Calculations on Lu<sub>2</sub>YAlO<sub>6</sub> in R-3, no. 148 with PET-MAD-S 1.6+D3(BJ) (machine-learned potential) yield a C<sub>44</sub> of 51.07 GPa, a Hill-averaged Poisson ratio of 0.279, a v<sub>L</sub> (polycrystal) of 5.675 km s⁻¹, a transverse elastic wave velocity in the polycrystal of 3.141 km s⁻¹ and a Debye characteristic temperature from elastic data of 452.1 K.
Calculations on AuGePSe in R3m, no. 160 with PET-OMat-S (machine-learned potential) yield a C<sub>44</sub> of 13.98 GPa, a Hill-averaged Poisson ratio of 0.390, a v<sub>L</sub> (polycrystal) of 3.436 km s⁻¹, a transverse elastic wave velocity in the polycrystal of 1.459 km s⁻¹ and a Debye characteristic temperature from elastic data of 170.8 K.
Calculations on CdZn7Te8 in P3m1 with PET-MAD-S 1.6+D3(BJ) (machine-learned potential) yield a C<sub>44</sub> of 17.61 GPa, a Hill-averaged Poisson ratio of 0.301, a v<sub>L</sub> (polycrystal) of 3.661 km s⁻¹, a transverse elastic wave velocity in the polycrystal of 1.953 km s⁻¹ and a Debye characteristic temperature from elastic data of 212.1 K.
With DFT-PBEsol, we obtain for CaMoSe₄ in I4₁/a a C<sub>44</sub> of 5.24 GPa, a Hill-averaged Poisson ratio of 0.402, a v<sub>L</sub> (polycrystal) of 3.194 km s⁻¹, a transverse elastic wave velocity in the polycrystal of 1.295 km s⁻¹ and a Debye characteristic temperature from elastic data of 146.3 K.
With DFT-PBEsol, we obtain for HgInPSe in R3m a C<sub>44</sub> of 17.61 GPa, a Hill-averaged Poisson ratio of 0.338, a v<sub>L</sub> (polycrystal) of 3.648 km s⁻¹, a transverse elastic wave velocity in the polycrystal of 1.803 km s⁻¹ and a Debye characteristic temperature from elastic data of 199.6 K.
With PET-OMat-S (machine-learned potential), we obtain for Mg<sub>6</sub>CdZn in I4/mmm, no. 139 a C<sub>44</sub> of 25.20 GPa, a Hill-averaged Poisson ratio of 0.328, a v<sub>L</sub> (polycrystal) of 4.201 km s⁻¹, a transverse elastic wave velocity in the polycrystal of 2.124 km s⁻¹ and a Debye characteristic temperature from elastic data of 255.2 K.
With PET-OMat-S (machine-learned potential), we obtain for In<sub>6</sub>PAs<sub>4</sub>Sb in P3m1, no. 156 a C<sub>44</sub> of 18.38 GPa, a Hill-averaged Poisson ratio of 0.293, an empirically estimated Vickers hardness of 3.355 GPa, a v<sub>L</sub> (polycrystal) of 3.809 km s⁻¹, a transverse elastic wave velocity in the polycrystal of 2.063 km s⁻¹ and a Debye characteristic temperature from elastic data of 219.9 K.
With DFT-r2SCAN, we obtain for Y<sub>2</sub>Cl<sub>3</sub>I<sub>3</sub> in P-6, no. 174 (remark: doubtful: it relaxed to a cell whose proportions differ from the given one's by over 8%) a C<sub>44</sub> of 12.37 GPa.
Calculations on Cd₄SSeTe₂ in P3m1 with MACE-MPA-0 (machine-learned potential) yield a C<sub>44</sub> of 10.83 GPa, a Hill-averaged Poisson ratio of 0.346, a v<sub>L</sub> (polycrystal) of 3.261 km s⁻¹, a transverse elastic wave velocity in the polycrystal of 1.580 km s⁻¹ and a Debye characteristic temperature from elastic data of 165.6 K.
With SevenNet-0 (machine-learned potential), we obtain for HfVSi<sub>2</sub>C<sub>4</sub> in P3m1, no. 156 a C<sub>44</sub> of 49.12 GPa, a Hill-averaged Poisson ratio of 0.363, a v<sub>L</sub> (polycrystal) of 7.108 km s⁻¹, a transverse elastic wave velocity in the polycrystal of 3.300 km s⁻¹ and a Debye characteristic temperature from elastic data of 484.6 K.
With PET-OMat-S (machine-learned potential), we obtain for Mg<sub>2</sub>CdZnSe<sub>4</sub> in P3m1, no. 156 a C<sub>44</sub> of 15.04 GPa, a Hill-averaged Poisson ratio of 0.335, a v<sub>L</sub> (polycrystal) of 4.078 km s⁻¹, a transverse elastic wave velocity in the polycrystal of 2.034 km s⁻¹ and a Debye characteristic temperature from elastic data of 226.8 K.
Calculations on Sn<sub>5</sub>Ge<sub>4</sub>Si<sub>3</sub> in P3m1, no. 156 with PET-OMat-S (machine-learned potential) yield a C<sub>44</sub> of 24.67 GPa, a Hill-averaged Poisson ratio of 0.257, an empirically estimated Vickers hardness of 4.239 GPa, a v<sub>L</sub> (polycrystal) of 4.226 km s⁻¹, a transverse elastic wave velocity in the polycrystal of 2.418 km s⁻¹ and a Debye characteristic temperature from elastic data of 263.7 K.
Calculations on ZrMgSi in P-6m2, no. 187 with PET-OMAD-S (machine-learned potential) (remark: doubtful: it relaxed to a cell whose proportions differ from the given one's by over 8%) yield a C<sub>44</sub> of 70.78 GPa, a Hill-averaged Poisson ratio of 0.262, a v<sub>L</sub> (polycrystal) of 6.228 km s⁻¹, a transverse elastic wave velocity in the polycrystal of 3.539 km s⁻¹ and a Debye characteristic temperature from elastic data of 448.1 K.
Calculations on GaAl<sub>2</sub>P<sub>2</sub>As in I-4m2, no. 119 with PET-MAD-S 1.6 (machine-learned potential) yield a C<sub>44</sub> of 58.72 GPa, a Hill-averaged Poisson ratio of 0.247, an empirically estimated Vickers hardness of 6.828 GPa, a v<sub>L</sub> (polycrystal) of 6.291 km s⁻¹, a transverse elastic wave velocity in the polycrystal of 3.646 km s⁻¹ and a Debye characteristic temperature from elastic data of 435.3 K.
Calculations on HfPt<sub>6</sub>Ga in P4/mmm, no. 123 with PET-OMat-S (machine-learned potential) yield a C<sub>44</sub> of 100.8 GPa, a Hill-averaged Poisson ratio of 0.343, a v<sub>L</sub> (polycrystal) of 4.048 km s⁻¹, a transverse elastic wave velocity in the polycrystal of 1.979 km s⁻¹ and a Debye characteristic temperature from elastic data of 263.2 K.
With SevenNet-l3i5 (machine-learned potential), we obtain for MgNiP in P6<sub>3</sub>/mmc, no. 194 a C<sub>44</sub> of 19.62 GPa, a Hill-averaged Poisson ratio of 0.366, a v<sub>L</sub> (polycrystal) of 5.577 km s⁻¹, a transverse elastic wave velocity in the polycrystal of 2.561 km s⁻¹ and a Debye characteristic temperature from elastic data of 348.5 K.
Calculations on HfWCu<sub>4</sub> in F-43m, no. 216 with DFT-PBEsol yield a C<sub>44</sub> of 64.27 GPa, a maximum local spin moment of 0.412 Bohr magnetons, a Hill-averaged Poisson ratio of 0.347, a v<sub>L</sub> (polycrystal) of 4.606 km s⁻¹, a transverse elastic wave velocity in the polycrystal of 2.231 km s⁻¹ and a Debye characteristic temperature from elastic data of 314.5 K.
With PET-OMAD-S (machine-learned potential), we obtain for ZrGaZn<sub>2</sub> in I4/mmm, no. 139 a C<sub>44</sub> of 15.98 GPa, a Hill-averaged Poisson ratio of 0.373, a v<sub>L</sub> (polycrystal) of 4.172 km s⁻¹, a transverse elastic wave velocity in the polycrystal of 1.877 km s⁻¹ and a Debye characteristic temperature from elastic data of 247.5 K.
Calculations on SnZnTe<sub>2</sub> in P3m1, no. 156 with rVV10 yield a C<sub>44</sub> of 6.91 GPa and a Hill-averaged Poisson ratio of 0.307.
Calculations on RuNi<sub>7</sub> in Fm-3m, no. 225 with DFT-PBEsol yield a C<sub>44</sub> of 149.1 GPa, a maximum local spin moment of 0.790 Bohr magnetons, a Hill-averaged Poisson ratio of 0.303, a v<sub>L</sub> (polycrystal) of 6.244 km s⁻¹, a transverse elastic wave velocity in the polycrystal of 3.318 km s⁻¹ and a Debye characteristic temperature from elastic data of 498.9 K.
Calculations on RbNaPtF6 in P312 with SevenNet-0 (machine-learned potential) yield a C<sub>44</sub> of 9.02 GPa, a Hill-averaged Poisson ratio of 0.322, a v<sub>L</sub> (polycrystal) of 2.777 km s⁻¹, a transverse elastic wave velocity in the polycrystal of 1.424 km s⁻¹ and a Debye characteristic temperature from elastic data of 177.2 K.
With MACE-MPA-0 (machine-learned potential), we obtain for GaPbIO6 in P312 a C<sub>44</sub> of 35.91 GPa, a Hill-averaged Poisson ratio of 0.288, a v<sub>L</sub> (polycrystal) of 4.650 km s⁻¹, a transverse elastic wave velocity in the polycrystal of 2.538 km s⁻¹ and a Debye characteristic temperature from elastic data of 344.9 K.
With MACE-MPA-0 (machine-learned potential), we obtain for LiNi<sub>2</sub>Au<sub>9</sub> in P-3m1, no. 164 a C<sub>44</sub> of 26.28 GPa, a Hill-averaged Poisson ratio of 0.383, a v<sub>L</sub> (polycrystal) of 3.237 km s⁻¹, a transverse elastic wave velocity in the polycrystal of 1.409 km s⁻¹ and a Debye characteristic temperature from elastic data of 186.0 K.
With MACE-MPA-0 (machine-learned potential), we obtain for Cu<sub>2</sub>AgZn in P4/mmm, no. 123 a C<sub>44</sub> of 70.73 GPa and a Hill-averaged Poisson ratio of 0.390.